Computed values

Within binary-encounter-Bethe (BEB) theory on Hartree-Fock orbitals with an ωB97M-V threshold, gaseous Nb(NtBu)F (name: (tert-butylimido)fluoroniobium) (remark: not checked against measurements) is found to have a total ionisation cross section σ<sub>ion</sub> for 8 eV electrons of 0.146 Å² and a total ionisation cross section σ<sub>ion</sub> for 10 eV electrons of 0.710 Å².
A Pt interstitial defect (Pt<sub>i</sub>) in 4H-SiC (space group P6<sub>3</sub>mc) (4H polytype, charge -1, spin 1/2, about C1 symmetry, nucleus: Si with 4 C at 1.84 to 1.89 Å, 2.98 Å from the atom with the most spin) was studied in PBEsol on HSE06 geometries (remark: rough, as it's sensitive to the k-mesh; the isotropic part lacks core polarization), where its A<sub>iso</sub>(²⁹Si) equals -21.9 MHz and its anisotropic ²⁹Si hyperfine constant b (A∥ = a + 2b) equals -1.45 MHz.
Cu(hfac)(cod) adsorbed on Al-terminated θ-CuAl2(001) precovered with 13.7 H per nm² (1.83 nm² cell, cod: 1,5-cyclooctadiene, hfac: hexafluoroacetylacetonate) was studied in rev-vdW-DF2 (remark: the surface itself rearranges; the layer rearranges into a higher form than its reference, and a lower one may exist; an adsorbed state may be short-lived; it may split as it lands; may include a further rebuilding of the surface), where its work-function difference between the surface with and without the adsorbate equals -0.85 eV and its largest harmonic frequency of the adsorbed species equals 3091 cm-1.
an adatom of N on free-standing monolayer GaS was studied in dielectric-dependent range-separated hybrid r2SCAN, where its equilibrium charge state at midgap equals 0.00 e, its maximum stable defect charge q<sub>max</sub> equals 1 e and its lowest stable charge state equals -1 e.
Within HSE06, the W-La pair (W<sub>Hf</sub>–La<sub>Zr</sub>) in HfZrO<sub>4</sub> (space group Pc) (polar orthorhombic phase, Hf and Zr in alternate (001) planes, charge 0, spin 1/2, about C1 symmetry, nucleus: Zr with 7 O at 2.03 to 2.26 Å, 3.48 Å from the atom with the most spin) (remark: hardly checked against measurements for such a metal; the isotropic part is numerically unsure by about 3 MHz; the isotropic part lacks core polarization) is found to have an a<sub>iso</sub>(⁹¹Zr) of -8.91 MHz.
gaseous GeF3(NH2) (name: aminotrifluorogermane) was studied in G0W0@ωB97X-D3(BJ)//ωB97X-D3(BJ), where its binding energy of occupied level 1 counted down from the HOMO, degenerate levels counted once equals 11.9 eV, its binding energy of occupied level 2 counted down from the HOMO, degenerate levels counted once equals 15.2 eV, its binding energy of occupied level 3 counted down from the HOMO, degenerate levels counted once equals 15.4 eV, its binding energy of occupied level 4 counted down from the HOMO, degenerate levels counted once equals 15.9 eV, its binding energy of occupied level 5 counted down from the HOMO, degenerate levels counted once equals 17.2 eV and its binding energy of occupied level 6 counted down from the HOMO, degenerate levels counted once equals 18.4 eV.
Within HISS, a near-interface V_Si at the polar faces of 4H-SiC under nitrided SiO<sub>2</sub> (3.8 Å into the 4H-SiC from interface 2, the C face, (000-1), of 4H-SiC against nitrided SiO2, at a site bonded to 4 C) (remark: one site in one model; one charge is only metastable; the same calculation in HSE06 missed its lab check) is found to have a (-3/-4) charge transition level above the VBM of 4H-SiC of 3.91 eV.
An O atom (bonded to 3 In at 2.05 to 2.14 Å) in amorphous In-Ga-O with In:Ga = 1:1 (defect-free, quenched sample 8) was studied in HSE06 on r2SCAN geometries (remark: such values missed their lab check; a learned potential made the glass), where its ¹⁷O quadrupolar coupling constant C_Q equals 5.57 MHz.
a shorted capacitor of tetragonal (P4mm) BaTiO3 (001) between VN(001) electrodes (16 cation planes thick, ending in TiO2 below and BaO above, rock-salt VN strained to fit the film, abrupt single-domain model, polarized toward the top interface) was studied in r2SCAN+rVV10 (remark: the same calculation in HSE06 missed its lab check; carriers spilled into the film in r2SCAN+rVV10, so barriers and fields reflect a pinned band edge, not the interface), where its Φ<sub>n</sub> (P pointing away from the interface) equals -0.15 eV, its Schottky barrier for electrons Φ<sub>Bn</sub> (P toward the contact) equals -0.06 eV, its φ<sub>Bp</sub> at the interface where P points from the electrode into the film equals 2.38 eV and its Φ<sub>p</sub> (P pointing toward the interface) equals 2.29 eV.
Within B3LYP-D4/C-PCM, the third transition state in the aqueous cleavage of the Si-Si bond of Si(OH)F-Si on an edge of a ten-atom cage cut from silicon and capped with H, as on a (100) face (a cluster model of silicon) by water (helped by H3PO4) (3 further explicit waters, etchant at 1 mol/L, associative path; at this point: H transfer) is found to have a r(Si–Si_leaving) of 4.132 angstrom and an imaginary frequency magnitude of 864 cm-1.
Within r2SCAN+rVV10 on rev-vdW-DF2 geometries, an ordered monolayer of the sulfonic acid C18H38O3S (R-SO3H → RSO3* + ½ H2, R = octadecyl) on unmodified aluminum (111) (3.63 molecules per nm², 1 per cell) (remark: this kind of calculation missed its lab check; such changes were mostly too negative; a thicker slab binds a little more weakly) is found to have a ΔWF upon coating of -0.35 eV.
polar Pca21 HfO<sub>2</sub> containing 12.5 La atoms per 100 cation sites and 3.12 compensating vacancies per 100 O sites (dopants successively filling adjacent cation sheets normal to [001]) (stress-free, Hf28La4O62 cell, single domain, axis 1 the long one and 3 along the polarization as counted from fluorite) was studied in r²SCAN (remark: not checked against measurements; the polar phase is strongly distorted), where its elastic constant C<sub>44</sub> equals 74 GPa, its elastic constant C<sub>55</sub> equals 67 GPa and its elastic constant C<sub>66</sub> equals 89 GPa.
N-adsorbed Ag(111) (θ = 10.4 N/nm², initially adsorbate-free surface) (0.86 nm² cell) was studied in r2SCAN+rVV10 (remark: a rebuilt layer, which a real surface needn't reach), where its mean net atomic charge (Bader) before modification, surface Ag that gains 2 added N neighbours equals 0.00 e, its Q<sub>Bader</sub> (mean, after modification) of surface Ag bonded to 2 added N equals 0.37 e, its d<sub>bb</sub>(Ag–Ag), mean over intact back bonds, before modification, surface Ag bonded to 2 added N equals 2.881 angstrom and its mean interatomic distance along intact Ag–Ag back bonds in the modified surface, for surface Ag binding 2 added N equals 2.961 angstrom.
the reaction Si2Cl6* → 2 SiCl3* on Ni/Si-terminated NiSi(111) precovered with 1.7 CH2CHCH2 per nm² (1.16 nm² cell) was studied in rev-vdW-DF2 (remark: this method missed its lab check on clean surfaces' barriers; the layer rearranges into a higher form than its reference, and a lower one may exist; DFT didn't follow the whole path), where its intrinsic activation energy of the surface step, from the adsorbed reactant equals 1.15 eV and its TS energy vs. gas-phase reactant equals 0.52 eV.
Within r2SCAN+rVV10 on r2SCAN geometries, decohesion between adjacent (100) planes in cubic CdTe (space group F-43m) (cut between atomic planes 1.64 Å apart, with Te outermost on one side and Cd on the other) (remark: not checked against measurements) is found to have a peak cohesive stress in unrelaxed cleavage, approximated by the stress at r2SCAN's peak-stress opening of 12.8 GPa.
Within LDA on r2SCAN+rVV10 geometries, a free-standing (001) film of 6 cation layers cut from monoclinic (P21/c) ZrO2 (2×1 cell, bare, doped with 1 Ta for Zr and 1 N for O per 54 Å² cell, dopants in the outermost cation layer) (remark: not checked against measurements) is found to have an E<sub>sol</sub> (monoclinic TaON consumed, monoclinic ZrO<sub>2</sub> released) of -0.026 eV per Ta and a Δ(E<sub>vac</sub>,near − E<sub>vac</sub>,far) on doping (faces near to and far from the dopants) of -0.25 eV.
Within HSE06+D3(BJ)//r2SCAN+rVV10, a 6-atom Fe cluster on bare wurtzite ZnO(10-10) (lowest form found, unreacted with the surface) (remark: the same calculation in r2SCAN+rVV10 missed its lab check; a larger cell may hold a lower, longer shape; rests on an intact structure that is metastable against reacting with the surface; the program warned about an electronic state; the flat form isn't level) is found to have a cluster binding energy per atom vs. separated adatoms on the surface (positive = bound) of 0.28 eV, a binding energy per atom relative to free atoms (positive = bound) of 2.54 eV and an E_4 + E_2 − E<sub>N</sub> (adsorbed clusters, N the total number of atoms) of 0.65 eV.
Mo substituting for Ti at the (131) twin boundary in C54 TiSi<sub>2</sub> (1.37 solute atoms per nm², with a the shortest axis and c the longest) was studied in PBEsol + Landauer transport (remark: the same calculation in r2SCAN missed its lab check on pure metals' clean boundaries; the solute hardly binds there; the solute's site lies off the boundary plane; may not be converged), where its excess specific resistance relative to the clean boundary equals 0.31 fΩ m², its specific resistance equals 2.23 fΩ m², its average electron reflection coefficient equals 58.2 % and its Landauer conductance per unit area equals 0.2606 ×10¹⁵ S/m².
The V_Ti–S complex in orthorhombic TiSi (space group Pnma) (S next to 1 Si and 4 Ti, host Si displaced off the lattice sites) was studied in r²SCAN, where its shortest sulfur-silicon distance equals 2.20 angstrom, its shortest sulfur-titanium distance equals 2.51 angstrom, its off-center displacement of S from the vacancy at the nearest ideal Si site equals 1.21 angstrom and its off-centre distance of S from the nearest Ti vacancy site equals 1.4 angstrom.
Within RPBE//rev-vdW-DF2, H<sub>2</sub>O<sub>2</sub>* decomposition to 2 OH* on the (111) surface of iridium already carrying 1.9 cyclopentadienyl (Cp) groups per square nanometer (1.61 nm² cell) (remark: the layer has a lower arrangement that the search missed; any barrier to entering the layer is left out; the top lies below the separated reactants or products) is found to have a TS energy vs. gas-phase reactant of 0.03 eV.
Within r2SCAN-D4//ωB97X-D3(BJ), the gas-phase protolysis Rh(NH2)F5 + NH3 → Rh(NH2)2F4 + HF (remark: the same calculation in ωB97M-V missed its lab check on activation energies; spin-contaminated) is found to have an enthalpic barrier on the quartet potential energy surface at 298 K with respect to infinitely separated reactants of 19.0 kJ/mol.
The reaction Zr(OH)3* + F* → Zr vacancy + ZrF(OH)3(g) at a top Zr atom (originally bonded to 6 F) on β-ZrF<sub>4</sub> (100) facet (1.54 nm² cell) was studied in rev-vdW-DF2//r2SCAN+rVV10 (remark: not checked against measurements), where its energy required for desorption of the etch product equals 3.29 eV.
Within HSE06, a V_O–Cl pair near the monoclinic HfO<sub>2</sub>(001)/amorphous SiO<sub>2</sub> heterointerface (0.7 Å into the monoclinic HfO2 from interface 1) (remark: one site in one model) is found to have a net magnetic moment (spin only) in charge state 0 of 1 μ_B, a shortest interatomic distance from the Cl atom to a bonded neighbour, Hf, charge state 0 of 2.381 angstrom, a partial charge of the chlorine atom from intrinsic atomic orbitals, charge state 0 of -0.19 e and a Hirshfeld spin population of the most spin-polarized atom, Hf, charge state 0 of 0.39 μ_B.
An O atom (bonded to 2 Ga and 1 Zn; 3.63 Å from the defect) at an O vacancy with one H 2.4 Å away (charge -1; as H on metal; the missing O was bonded to 1 Ga and 3 Zn; the metals nearest to the vacant site are Zn at 1.6 Å, Ga at 1.8 Å, Zn at 2.0 Å, Zn at 2.5 Å and Zn at 3.5 Å) in amorphous Ga-Zn-O with Ga:Zn = 1:2 was studied in HSE06 on r2SCAN geometries (remark: such values missed their lab check; a learned potential made the glass; metals trap two of the electrons, and in HSE06 such forms are almost never as stable as charge +1), where its ¹⁷O quadrupolar coupling constant C_Q equals 6.05 MHz.